A two-dimensional crystal of GaGeSbSe (P3m1) (1L nanosheet) was studied in rVV10 (remark: doubtful), where its ionization potential equals 5.18 eV.